Na2NbH6 (space group P-62m) / r2SCAN / density 2.84 g/cm³ / energy above competing phases 2 meV/atom / cohesive energy 2.74 eV/atom / states at Fermi level 0.21 per eV per atom
Fe8Co (space group I4/mmm) / r2SCAN / density 8.01 g/cm³ / energy above competing phases 2 meV/atom / cohesive energy 4.73 eV/atom / states at Fermi level 0.71 per eV per atom
NbNiAl (space group Amm2) / r2SCAN / density 7.02 g/cm³ / energy above competing phases 34 meV/atom / cohesive energy 5.36 eV/atom / states at Fermi level 0.76 per eV per atom
Cs3Mg2H7 (space group P21/m) / r2SCAN / density 3.32 g/cm³ / energy above competing phases 5 meV/atom / cohesive energy 2.15 eV/atom
Ba3(AsO4)2 (space group R-3m) / r2SCAN+rVV10 / density 5.67 g/cm³ / energy above competing phases -184 meV/atom / cohesive energy 5.33 eV/atom [observed: density 5.612 g/cm³ (trigonal)]
Nb6NiRh (space group Pm-3) / r2SCAN / density 8.95 g/cm³ / energy above competing phases 33 meV/atom / cohesive energy 6.28 eV/atom / states at Fermi level 0.76 per eV per atom
Hf3Ir2In3 (space group P-62m) / r2SCAN / density 13.32 g/cm³ / energy above competing phases -54 meV/atom / cohesive energy 5.76 eV/atom / states at Fermi level 0.30 per eV per atom
Na2SnF6 (space group P4_2/mnm) / r2SCAN / density 3.61 g/cm³ / energy above competing phases -61 meV/atom / cohesive energy 4.13 eV/atom [observed: Na2SnF6 (tetragonal): density 3.64 g/cm³]
VPd15Sn4 (space group P4/mmm) / r2SCAN / density 11.20 g/cm³ / energy above competing phases 1 meV/atom / cohesive energy 4.42 eV/atom / states at Fermi level 0.21 per eV per atom
Mg2Mn3O8 (space group P63mc) / r2SCAN+U / density 4.28 g/cm³ / energy above competing phases 21 meV/atom
NaC3H10P2O7N·H2O (space group P-1) / r2SCAN+rVV10 / density 1.93 g/cm³ / energy above competing phases 109 meV/atom / cohesive energy 4.32 eV/atom
Mn3V2O8 (space group Cmce) / r2SCAN+U / density 4.24 g/cm³ / energy above competing phases -18 meV/atom
Na2H(BH4) (space group Cm) / r2SCAN / density 1.19 g/cm³ / energy above competing phases 43 meV/atom / cohesive energy 2.82 eV/atom
TlPbSe2 (space group C2/m) / r2SCAN+rVV10 / density 8.04 g/cm³ / cohesive energy 3.16 eV/atom / states at Fermi level 0.029 per eV per atom
RbBS3 (space group P2_1/c) / r2SCAN / density 2.67 g/cm³ / energy above competing phases -1 meV/atom / cohesive energy 4.00 eV/atom
NbFeB3 (space group Cmcm) / r2SCAN / density 6.82 g/cm³ / energy above competing phases 25 meV/atom / cohesive energy 6.46 eV/atom / states at Fermi level 0.30 per eV per atom
LaNi4Ga (space group P-6m2) / r2SCAN / density 8.34 g/cm³ / energy above competing phases 35 meV/atom / cohesive energy 4.60 eV/atom / states at Fermi level 0.56 per eV per atom
Tb3Se4 (space group I-43d) / r2SCAN / density 7.99 g/cm³ / energy above competing phases 112 meV/atom / states at Fermi level 0.66 per eV per atom
ordered YTe0.5Se0.5 (space group R3m) / r2SCAN / density 6.00 g/cm³ / energy above competing phases 15 meV/atom / cohesive energy 5.07 eV/atom / states at Fermi level 0.10 per eV per atom
GaGeTe (space group R-3m) / r2SCAN+rVV10 / density 5.38 g/cm³ / energy above competing phases -3 meV/atom / cohesive energy 3.47 eV/atom [observed: density 5.46 g/cm³ (rhombohedral, calculated from lattice parameters, X-ray)]
Cu(IO3)2 (space group P21) / r2SCAN+U / density 5.19 g/cm³ / energy above competing phases -60 meV/atom [observed: density 5.275 g/cm³ (α, monoclinic)]
Pr2Co3OsGe4 (space group P-4m2) / r2SCAN / density 9.03 g/cm³ / energy above competing phases 13 meV/atom / states at Fermi level 0.49 per eV per atom
Hf3Nb2B6 (space group Cmmm) / r2SCAN / density 10.31 g/cm³ / energy above competing phases 7 meV/atom / cohesive energy 7.18 eV/atom / states at Fermi level 0.25 per eV per atom
Mn3Sb (space group P6_3/mmc) / r2SCAN / density 7.20 g/cm³ / energy above competing phases 101 meV/atom / cohesive energy 3.09 eV/atom / states at Fermi level 0.69 per eV per atom